We ran vdW-DF2 on the (010) face of K$_{2}$O$_{5}$S$_{2}$ (space group P2$_{1}$/m) (film thickness 6.1 Å) and found that its electron affinity is 2.75 eV.

We ran AM05 on a niobium substitutional on platinum (site 1 of 2) in a sheet of HfPt$_{2}$Se$_{8}$Ti (1 in every 4 substituted) and found that its electron affinity is 4.91 eV.

We ran LDA on the (100) face of InO$_{4}$Ta (space group Cmmm) (film thickness 16.9 Å) and found that its electron affinity is 6.44 eV.

We ran LAK on the (001) surface of Pb2HgS3 (space group C2/m) (12.0 Å film) and found that its electron affinity is 3.30 eV.

When a nanosheet of Br$_{6}$SrTh is calculated with GGA-PBEsol, the electron affinity is 4.06 eV.

When the (0001) face of I$_{3}$InSn (space group R$\bar{3}$) (film thickness 7.8 Å) is calculated with LDA, the electron affinity is 3.31 eV.

We ran N12-SX on the (11$\bar{2}$0) face of Cd$_{3}$MgSTe$_{3}$ (space group P3m1) (film thickness 4.5 Å) and found that its electron affinity is 2.68 eV.

We ran HISS+SOC on the (11$\bar{2}$0) face of Cd$_{4}$S$_{3}$Te (space group R3m) (film thickness 10.6 Å) and found that its electron affinity is 3.89 eV.

We ran MS-B86bl on the (11$\bar{2}$0) face of AsBiHg (space group P3m1) (film thickness 10.2 Å) and found that its electron affinity is 3.73 eV.

When the (11-20) surface of LaZrSbO6 (space group P312) (8.1 Å film) is calculated with r2SCAN+D3(BJ)-ATM, the electron affinity is 3.74 eV.

We ran GGA-PBEsol on the (100) surface of CdSeO4 (space group Pmn21) (6.6 Å film) and found that its electron affinity is 5.53 eV.

We ran MVS on the (010) face of Mg$_{2}$O$_{4}$Zr (space group C2/m) (film thickness 8.3 Å) and found that its electron affinity is 2.10 eV.